Computed values

Compound	Case	Method	Remark	Etch product desorption energy [eV]
HfF₄(100) with an extra HfF₄ formula unit	reaction Hf(CO)2* + 4 F* → HfF4(CO)2(g) at the added Hf atom (originally bonded to 6 F), 1.52 nm² cell	r²SCAN+rVV10	not checked against measurements	2.52
bare CuO(111)	reaction CuCl2(PMe3)* + 2 H* (on O) → Cu vacancy holding 2 H + CuCl2(PMe3)(g) at a top Cu atom (originally bonded to 3 O), 1.39 nm² cell	r²SCAN+rVV10	not checked against measurements; a state may be metastable; another spin state is close in energy; r2SCAN+rVV10 distorts this crystal's cell	2.79
(111) surface of β-PbF₂	reaction Pb(CO)* + 2 F* → Pb vacancy + PbF2(CO)(g) at a top Pb atom (originally bonded to 7 F), 1.35 nm² cell	rev-vdW-DF2//r²SCAN+rVV10	not checked against measurements; a state may be metastable; the vacancy's form may be peculiar to r2SCAN+rVV10	1.54
5-coordinated surface site of GaF₃ (011̄2)	reaction Ga(CO)* + 3 F* → Ga vacancy + GaF3(CO)(g) at a top Ga atom (originally bonded to 5 F), 2.01 nm² cell	rev-vdW-DF2//r²SCAN+rVV10	not checked against measurements	4.07